First-principles data

We ran DFT-r2SCAN on La_i in amorphous ZrSiO4 (+3 charge state, average over supercells) (remark: a learned potential made the glass) and found that its Q_Bader(La) at the saddle point of the migration path is 2.25 e, its net spin moment at the transition state of migration is 0.0 μB, its nearest-neighbor distance of La at the transition state of migration is 2.21 angstrom and its E_strain(TS) of the amorphous host, migration is 5.28 eV.
When La_i in amorphous HfSiO4 (+3 charge state, average over supercells) is calculated with DFT-r2SCAN (remark: a learned potential made the glass), the Q_Bader(La) at the saddle point of the migration path is 2.21 e, the net spin moment at the transition state of migration is 0.0 μB, the nearest-neighbor distance of La at the transition state of migration is 2.27 angstrom and the E_strain(TS) of the amorphous host, migration is 4.37 eV.
We ran DFT-r2SCAN on a pair made of the lanthanum vacancy and hafnium incorporated on the aluminum sublattice in rhombohedral lanthanum aluminum oxide (R-3c, #167) (charge state -2) and found that its Q_La (Bader, single atom at r = 5.6 Å from the defect centre) is 2.13 e.